Compound  Functional  Result
Fddd Sc2Se3(001) on P43212 Cu2S(100)  r2SCAN+rVV10  work per unit area to separate the interface into two free surfaces 0.681 J m⁻²; smallest cross-interface atomic separation 2.41 angstrom; interfacial dipole shift -0.562 eV
Cu(100) (Fm-3m)/NiSb(10-10) (P63/mmc) interface  r2SCAN+rVV10  work per unit area to separate the interface into two free surfaces 1.93 J m⁻²; smallest cross-interface atomic separation 2.49 angstrom; Φ(Cu) − Φ(NiSb) -0.178 eV
LiF(100) (Fm-3m)/Li2S(110) (Fm-3m) interface, lattice match 3  r2SCAN+rVV10  work per unit area to separate the interface into two free surfaces 0.333 J m⁻²; smallest cross-interface atomic separation 2.25 angstrom; interfacial dipole shift -1.28 eV
Pnma SrZrO3(001) on Fd-3m ZnRh2O4(110), fit 2  r2SCAN+rVV10  work per unit area to separate the interface into two free surfaces 2.89 J m⁻²; smallest cross-interface atomic separation 1.90 angstrom; interfacial dipole shift -0.839 eV